{"formula": "orthorhombic FeGe₂Mn₂", "sg": "Pmma", "xc": "r²SCAN", "theoretical density [g cm⁻³]": 7.14, "atomisation energy per atom [eV atom⁻¹]": 3.88, "DOS at EF [per eV per atom]": 0.493}
{"formula": "tetragonal Ni₁₁Se₂Ta₃", "sg": "I4/mmm", "xc": "r2SCAN+rVV10", "theoretical density [g cm⁻³]": 10.52, "decomposition energy (negative if stable) [meV/atom]": 73, "atomisation energy per atom [eV atom⁻¹]": 5.56, "DOS at EF [per eV per atom]": 0.53}
{"formula": "orthorhombic O₄SrY₂", "sg": "Cmcm", "xc": "r²SCAN", "theoretical density [g cm⁻³]": 5.26, "decomposition energy (negative if stable) [meV/atom]": 32, "atomisation energy per atom [eV atom⁻¹]": 6.65, "lab value": "O4SrY2 (Pnma): density 5.28 g/cm³ (ceramic, 298 K, bulk density of sintered sample, 98.8% dense)"}
{"formula": "tetragonal IrLaSi", "sg": "I4₁md", "xc": "r²SCAN", "theoretical density [g cm⁻³]": 9.13, "decomposition energy (negative if stable) [meV/atom]": 72, "atomisation energy per atom [eV atom⁻¹]": 6.27, "DOS at EF [per eV per atom]": 0.42}
{"formula": "antiperovskite AgMn₃N", "sg": "Pm3̄m", "xc": "GGA-PBE", "theoretical density [g cm⁻³]": 7.67, "decomposition energy (negative if stable) [meV/atom]": 86, "atomisation energy per atom [eV atom⁻¹]": 3.99, "DOS at EF [per eV per atom]": 0.98}
{"formula": "monoclinic F₆Na₂NiSr", "sg": "P2₁/c", "xc": "r²SCAN", "theoretical density [g cm⁻³]": 3.75, "decomposition energy (negative if stable) [meV/atom]": 79, "atomisation energy per atom [eV atom⁻¹]": 4.46}
{"formula": "rhombohedral CoFe₄GaO₈", "sg": "R3m", "xc": "r2SCAN+U", "theoretical density [g cm⁻³]": 5.31, "decomposition energy (negative if stable) [meV/atom]": 33}
{"formula": "orthorhombic CaF₃Li", "sg": "Cmcm", "xc": "r²SCAN", "theoretical density [g cm⁻³]": 3.18, "decomposition energy (negative if stable) [meV/atom]": 69, "atomisation energy per atom [eV atom⁻¹]": 5.01}
{"formula": "tetragonal HNi₃Si", "sg": "P4/mbm", "xc": "r²SCAN", "theoretical density [g cm⁻³]": 7.65, "decomposition energy (negative if stable) [meV/atom]": 40, "atomisation energy per atom [eV atom⁻¹]": 4.50, "DOS at EF [per eV per atom]": 0.50}
{"formula": "HgCdS2", "sg": "P-4m2", "xc": "r²SCAN", "theoretical density [g cm⁻³]": 6.09, "decomposition energy (negative if stable) [meV/atom]": 20, "atomisation energy per atom [eV atom⁻¹]": 2.37}
{"formula": "orthorhombic Br₃GeK", "sg": "Imma", "xc": "r2SCAN+rVV10", "theoretical density [g cm⁻³]": 3.73, "atomisation energy per atom [eV atom⁻¹]": 3.02}
{"formula": "monoclinic BrF", "sg": "Cc", "xc": "r2SCAN+rVV10", "theoretical density [g cm⁻³]": 3.75, "decomposition energy (negative if stable) [meV/atom]": 167, "atomisation energy per atom [eV atom⁻¹]": 1.66}
{"formula": "orthorhombic AsCsMn₄Se₃", "sg": "Amm2", "xc": "r2SCAN+rVV10", "theoretical density [g cm⁻³]": 4.23, "decomposition energy (negative if stable) [meV/atom]": 35, "atomisation energy per atom [eV atom⁻¹]": 3.77}
{"formula": "orthorhombic ordered Hf₀.₅Zr₀.₅Ni", "sg": "Amm2", "xc": "GGA-PBEsol", "theoretical density [g cm⁻³]": 10.09, "DOS at EF [per eV per atom]": 0.60}
{"formula": "orthorhombic Cl₆Mn₂Zn", "sg": "Pnnm", "xc": "r2SCAN+U+rVV10", "theoretical density [g cm⁻³]": 3.33, "decomposition energy (negative if stable) [meV/atom]": 29}
{"formula": "Na3Ni3PtO8", "sg": "R-3", "xc": "r2SCAN+U", "theoretical density [g cm⁻³]": 5.79, "decomposition energy (negative if stable) [meV/atom]": 13}
{"formula": "rhombohedral Ni₂S₆Zr₃", "sg": "R3", "xc": "r²SCAN", "theoretical density [g cm⁻³]": 4.78, "decomposition energy (negative if stable) [meV/atom]": -1, "atomisation energy per atom [eV atom⁻¹]": 5.51}
{"formula": "Ba3In2S5I2", "sg": "I4/mmm", "xc": "r²SCAN", "theoretical density [g cm⁻³]": 4.76, "decomposition energy (negative if stable) [meV/atom]": 96, "atomisation energy per atom [eV atom⁻¹]": 3.97}
{"formula": "Mn2InO4", "sg": "Imma", "xc": "r2SCAN+rVV10", "theoretical density [g cm⁻³]": 5.73, "atomisation energy per atom [eV atom⁻¹]": 4.96}
{"formula": "Sr2FeO3Cl", "sg": "P4/nmm", "xc": "r²SCAN", "theoretical density [g cm⁻³]": 4.73, "decomposition energy (negative if stable) [meV/atom]": -24, "atomisation energy per atom [eV atom⁻¹]": 5.21}
{"formula": "trigonal Ge₅SnTe₃", "sg": "P3m1", "xc": "r2SCAN+rVV10", "theoretical density [g cm⁻³]": 5.80, "decomposition energy (negative if stable) [meV/atom]": 94, "atomisation energy per atom [eV atom⁻¹]": 3.47, "DOS at EF [per eV per atom]": 0.12}
{"formula": "B4 MgS", "xc": "r²SCAN", "theoretical density [g cm⁻³]": 2.06, "decomposition energy (negative if stable) [meV/atom]": 23, "atomisation energy per atom [eV atom⁻¹]": 3.99, "lab value": "MgS (Fm-3m): density 2.68 g/cm³ (pycnometry), cohesive energy 739 kJ/mol (heats of formation)"}
{"formula": "cubic BeRh₆ScZr", "sg": "F4̄3m", "xc": "r²SCAN", "theoretical density [g cm⁻³]": 9.76, "decomposition energy (negative if stable) [meV/atom]": 31, "atomisation energy per atom [eV atom⁻¹]": 5.83, "DOS at EF [per eV per atom]": 0.56}
{"formula": "cubic CrF₆KPt", "sg": "F4̄3m", "xc": "r²SCAN", "theoretical density [g cm⁻³]": 4.81, "decomposition energy (negative if stable) [meV/atom]": 223, "atomisation energy per atom [eV atom⁻¹]": 4.05}
{"formula": "cubic CsLaO₆SrW", "sg": "F4̄3m", "xc": "r²SCAN", "theoretical density [g cm⁻³]": 6.60, "decomposition energy (negative if stable) [meV/atom]": 143, "atomisation energy per atom [eV atom⁻¹]": 5.94}
{"formula": "tetragonal CrF₄", "sg": "P4₂/mnm", "xc": "GGA-PBE", "theoretical density [g cm⁻³]": 2.60, "decomposition energy (negative if stable) [meV/atom]": 6, "atomisation energy per atom [eV atom⁻¹]": 4.17, "lab value": "CrF4 (amorphous): density 2.89 g/cm³"}
{"formula": "cubic AlGaPt", "sg": "F4̄3m", "xc": "r²SCAN", "theoretical density [g cm⁻³]": 9.37, "decomposition energy (negative if stable) [meV/atom]": 7, "atomisation energy per atom [eV atom⁻¹]": 4.84, "DOS at EF [per eV per atom]": 0.36}
{"formula": "NaYCdO3", "sg": "C2/m", "xc": "r2SCAN+rVV10", "theoretical density [g cm⁻³]": 5.70, "decomposition energy (negative if stable) [meV/atom]": 16, "atomisation energy per atom [eV atom⁻¹]": 5.05}
{"formula": "orthorhombic AlF₆Fe", "sg": "Imma", "xc": "r2SCAN+U", "theoretical density [g cm⁻³]": 2.62}
{"formula": "trigonal Bi₅Li₂Pr₄Rb₄", "sg": "P3̄m1", "xc": "r²SCAN", "theoretical density [g cm⁻³]": 4.91, "decomposition energy (negative if stable) [meV/atom]": 5, "DOS at EF [per eV per atom]": 0.24}
{"formula": "trigonal Cd₄OTi₂", "sg": "P3̄m1", "xc": "r²SCAN", "theoretical density [g cm⁻³]": 7.66, "decomposition energy (negative if stable) [meV/atom]": 48, "atomisation energy per atom [eV atom⁻¹]": 3.16, "DOS at EF [per eV per atom]": 0.45}
{"formula": "triclinic AlFe₂O₆V", "sg": "P1", "xc": "r2SCAN+U", "theoretical density [g cm⁻³]": 4.82, "decomposition energy (negative if stable) [meV/atom]": 43}